Computed values

## rhombohedral bismuth telluride, interstitial O (Oᵢ), μ_i = μ_i(pure element) for every species
rev-vdW-DF2 with HSE06 band edges results
remark: a lower state may be missing; not checked against measurements
formation energy with Fermi level in mid gap: -0.61 eV
most stable charge with Fermi level in mid gap: 0.00 e

## CC(O)CHC(C)O adsorbed on Al/Cu-terminated η2-CuAl(001) (axes b < c < a)
rev-vdW-DF2 results
remark: this method missed its lab check
formation energy (against CH4(g), H2O(g) and H2(g)): 6.81 eV

## SiMe4 adsorbed on fluorinated rutile SnO2(110), with 4.7 terminal F and 4.7 bridging F per nm², undissociated, 0.78 molecules/nm²
r2SCAN+rVV10 results
remark: the gap nearly closes, so it's sensitive to the cell and method; at best metastable, as a reacted form is lower in r2SCAN+rVV10
deformation energy of the surface: 0.01 eV
deformation energy of the adsorbate: 0.02 eV
interaction energy of the deformed adsorbate and surface: -0.54 eV
nonlocal dispersion term of the adsorption energy: -0.31 eV

## O vacancy near the interface of HfO₂/SiO₂ on the (001) surface of Si, 0.1 Å into amorphous HfO₂ from interface 3 (the second SiO₂/HfO₂ interface), site bonded to 2 Hf + 1 Si
HISS results
remark: one site in one model; shallow levels aren't counted; a lower structure may be missing
stable charge with the Fermi level at the VBM of Si: 2 e
stable charge with the Fermi level at the CBM of Si: 0.00 e